CoNi3 in P4/nmm | EAM (force field) | volume 11.0 A^3/atom
Mg5NiIn in P4/mmm | MACE-MPA-0 (machine-learned potential) (remark: without LO-TO splitting) | highest optical phonon frequency at Γ 259 cm-1
Ni3Ir2Co5 in P3m1 | DFT (PBEsol) | density of states within about 0.2 eV of the Fermi energy 1.287 states/eV per atom | spin polarisation of the electronic states near the Fermi level -29.99 % | highest spin moment of any atom 1.713 Bohr magnetons
KMgAsO4 in I-4 | SevenNet-0 (machine-learned potential) | min. optical phonon freq. at Γ (imag. as negative) 83.14 cm-1